r²SCAN+rVV10 run on adsorbate-free c(4×4)β GaAs(001), reaction InCl(g) → InCl* (adsorption of a growth species), A = 1.28 nm² per surface cell (remark: not checked against measurements; a bond of the slab itself opens) finished: adsorption energy Ead (more negative means stronger binding) = -1.02 eV
rev-vdW-DF2 run on atomic P on the Si/Ti-terminated C54-TiSi2(131) surface, a < b < c axes, 1.4 P atoms/nm² coverage, lowest-energy site (remark: this method missed its lab check on pure metals) finished: P chemisorption energy (gas ref. PH3 − 3/2 H2, exothermic negative) = -1.79 eV
RPBE on rescaled rev-vdW-DF2 geometries run on P adatom on the Si-terminated IrSi(011) surface, axis order b < a < c, 1.3 nm⁻² of P, ground-state site (remark: the same calculation in rev-vdW-DF2 missed its lab check on pure metals) finished: P chemisorption energy (gas ref. PH3 − 3/2 H2, exothermic negative) = -0.47 eV
HSE06-D3(BJ) on r²SCAN+rVV10 geometries run on one H2S molecule on free-standing monolayer h-BN with a triangular 16-atom hole (ten B and six N) whose 12 rim atoms are replaced by O, inequivalent top and bottom sides of the relaxed defect, top assigned to one of them by convention (remark: r2SCAN+rVV10 missed its lab check on the few such cases measured) finished: adsorption energy in the physisorption well on the upper side, negative if bound = -0.243 eV
HSE06-D3(BJ) on r²SCAN+rVV10 geometries run on one He atom on free-standing graphene with a trivacancy (remark: r2SCAN+rVV10 missed its lab check on the few such cases measured) finished: E_ads (physisorption, negative = bound) = -0.022 eV
HSE06-D3(BJ)//r²SCAN+rVV10 run on clean AlAs(001)-c(4×4)β, reaction GaCH3(g) → GaCH3* (adsorption of a growth species), 1.28 nm² cell (remark: not checked against measurements; a bond of the slab itself opens) finished: energy of adsorption (negative = bound) = -2.21 eV
rev-vdW-DF2 run on surface-bound O atom on a slab of RuAl(110) with Al and Ru in the top layer, O at its most stable site, 1.3 atoms/nm² (remark: this method missed its lab check on pure metals) finished: reaction energy for H2O(g) → O(ads) + H2(g) (negative if exothermic) = -0.83 eV